1. 2H-tungsten(IV) sulfide (space group P6<sub>3</sub>/mmc), P interstitial (P<sub>i</sub>), in the growth that favours it most, with chemical potentials relative to the elements of 0 eV for P: r2SCAN+rVV10 with HSE06 band edges + a hydrogenic model with r2SCAN's band mass (remark: a lower state may be missing; not checked against measurements) formation energy (charge 0, Fermi level at VBM) 3.79 eV
2. wurtzite AlN alloyed with Ca and Hf at 16.7% and 16.7% of the cation sites, respectively, (0001) film at +2% biaxial strain, one quasi-random Al32Ca8Hf8N48 cell, single domain: PBEsol (remark: the same calculation in r2SCAN+rVV10 missed its lab check) d33,f (clamped film, out-of-plane) 14.34 pm/V
3. a-InGaZnO<sub>4</sub> obtained at a quenching rate of 270 K ps⁻¹, O atom (neighbours Ga at 1.79 Å (which has 4 O), Ga at 1.82 Å (4 O), In at 2.55 Å (4 O); 2.3 Å from the defect) at an O vacancy (charge 0; the missing O was bonded to 2 In and 1 Ga; nearest metals In at 1.0 Å, In at 2.2 Å, Ga at 2.9 Å, Ga at 3.4 Å and Zn at 3.7 Å): LAK on r2SCAN geometries (remark: such values missed their lab check; a learned potential made the glass; the structure isn't a minimum in HSE06) ¹⁷O C_Q -5.53 MHz, quadrupolar asymmetry parameter η<sub>Q</sub> 0.53
4. LiNbO3-type lithium metatantalate, Mg interstitial (Mg<sub>i</sub>): HSE06 (remark: a lower state may be missing; a further charge may be stable; this method missed its lab check) lowest stable charge state 0.00 e
5. surface reaction Al(CH<sub>3</sub>CH(CH<sub>2</sub>)CH<sub>3</sub>)F(ads) → AlF(ads) + CH<sub>3</sub>CH(CH<sub>2</sub>)CH<sub>3</sub>(ads) on aluminum-terminated Al<sub>3</sub>Ti(110): rev-vdW-DF2 Al-C bond length in the transition state (breaking bond) 2.56 angstrom, ν‡ (magnitude of the imaginary frequency, fixed slab) 23 1/cm, total net Bader charge of the adsorbed species in the TS geometry -0.82 e, ZPE difference between transition state and initial state -0.01 eV
6. a free-standing (010) film of 2 cation layers cut from polar orthorhombic (Pca21) ZrO2, polar axis c, with 2 H2O taken up on each face per 27 Å² cell: HSE06 on r2SCAN+rVV10 geometries (remark: the same calculation in r2SCAN+rVV10 missed its lab check) γ<sub>surf</sub> (mean of both faces, relative to the crystal and free H2O at 0 K) 0.0 J/m²
7. isolated neutral Pd–Xe atom pair, lowest electronic state found, classical scattering by the repulsive part of the potential, by centre-of-mass energy: scalar-relativistic LDA (remark: not checked against measurements) momentum-transfer cross section at 100 eV 5.31 Å², momentum-transfer cross section at 300 eV 3.53 Å², momentum-transfer cross section at 1000 eV 2.01 Å², momentum-transfer cross section at 3000 eV 1.09 Å²
8. Si(111), with one CH3 on each top Si atom, surface Si atom (bonded to C and 2 Si, and to O of the adsorbate; 1.6 Å below the adsorbate-free surface's top heavy atom) beside reacted H2O2 (split into H2O (with no bond to the surface) and O (on Si)), coverage 0.87 per nm²: PBEsol ΔSCF on r2SCAN+rVV10 geometries (remark: other products may be lower) E<sub>B</sub>(Si 2p3/2) (adsorbate-free surface E<sub>vac</sub> = 0, calibrated to one experimental line) 103.95 eV, Si 2p3/2 BE shift from the substrate signal 0.75 eV
9. bare ruthenium(0001), reaction Hf(NMe2)4 → C8H23HfN4* + H* (by C-H scission; Hf(NMe2)4 = tetrakis(dimethylamido)hafnium) at a full inhibitor layer of ethanethiol (bound by EtSH → C2H5S* + ½ H2; 6.3 per nm²), less one molecule per cell,, 1.57 nm² cell, gas at 10 Pa: transition-state theory on r2SCAN+rVV10 (remark: not checked against measurements; a product has no bond to the surface, and might desorb; assumes that the H is carried off; with estimated vibrations) log10(r<sub>net</sub> / s⁻¹) per site at 150 °C, competing reactions neglected -17.7, log10(r<sub>net</sub> / s⁻¹) per site at 250 °C, competing reactions neglected -15.6, log10(r<sub>net</sub> / s⁻¹) per site at 350 °C, competing reactions neglected -14.1
10. water-solvated [Co(C<sub>2</sub>O<sub>4</sub>)(H<sub>2</sub>O)<sub>4</sub>] complex, octahedral, quartet, ligand bound by 2 carboxyl O; ligand, in any protonation state: oxalate: ωB97M-V/SMD//B3LYP-D4 with no outer waters ligand carboxyl O–Co Wiberg bond order 0.19, smallest WBI between Co and a coordinated water molecule 0.14, largest Co–O(water) Wiberg bond index 0.15
11. loss of F⁻ from C<sub>4</sub>F<sub>10</sub> on gas-phase electron attachment to leave neutral CF<sub>3</sub>CFCF<sub>2</sub>CF<sub>3</sub>, parent molecule: decafluorobutane: r2SCAN-D4//ωB97X-D3(BJ) (remark: not checked against measurements) thermodynamic threshold energy at 0 K 1.45 eV
12. reaction IrH(CO)(g) + e⁻ → IrH⁻(g) + CO(g): ωB97M-V//ωB97X-D3(BJ) (remark: not checked against measurements) thermodynamic threshold energy at 0 K 0.95 eV
13. O vacancy with added N near the interface of orthorhombic Hf0.5Zr0.5O2(100) on amorphous SiO2, 0.3 Å into the orthorhombic Hf0.5Zr0.5O2 from interface 1: HSE06 (remark: one site in one model; the passivant doesn't stay bonded at the defect; includes a wider rearrangement of the stack; not checked against measurements) binding energy (positive if bound) relative to a free N atom (Fermi level at the VBM of orthorhombic Hf0.5Zr0.5O2) 5.61 eV
14. Si-terminated bare CoSi<sub>2</sub>(111) surface (outermost trilayer Si-Co-Si), surface Co atom (bonded to 7 Si, and to Br of the adsorbate; 0.5 Å below the adsorbate-free surface's top heavy atom) beside reacted HBr (split into Br (on Co and Si) and H (on Co)), coverage 0.91 per nm²: PBEsol ΔSCF on r2SCAN+rVV10 geometries (remark: its lab check passed, but had no case like this; its calibration, in a metal, may not carry over; other products may be lower) Co 2p3/2 core-level binding energy relative to E<sub>F</sub> (calibrated against one experimental peak) 778.28 eV
15. hydroxylated α-quartz SiO<sub>2</sub>(0001) with 9.7 geminal silanols per nm², etch step (*O)SiF3 + HF(g) → *OH + SiF4(g) (HF breaking the last Si-O back bond; once the site has reacted with 1 HF), 1.44 nm² cell: ωB97M-V//r2SCAN+rVV10 (remark: r2SCAN+rVV10 missed its lab check on barriers; a higher saddle may lie on the way) activation barrier relative to the adsorbed state 1.52 eV, saddle-point energy relative to the separated reactants 1.06 eV, E<sub>a</sub>,rev (from the adsorbed products) 1.57 eV
16. a-In–Ga–Zn–O with cation ratio In:Ga:Zn = 1:2:1, Ga atom (with a share of the trapped electrons; neighbours O at 1.89, 1.94 and 1.95 Å; nearest metal In at 2.81 Å; 1.81 Å from the defect) at an O vacancy holding one H (charge -1; as H on metal; the missing O was bonded to 1 In, 2 Ga and 1 Zn; nearest metals Ga at 1.8 Å, In at 2.0 Å, In at 2.2 Å, Zn at 2.5 Å and In at 3.2 Å): HSE06 on r2SCAN geometries (remark: such values missed their lab check; a learned potential made the glass; the structure isn't a minimum in HSE06; metals trap two of the electrons, and in HSE06 such forms are almost never as stable as charge +1) NQCC C_Q for Ga-71 -18.8 MHz, quadrupolar asymmetry parameter η<sub>Q</sub> 0.55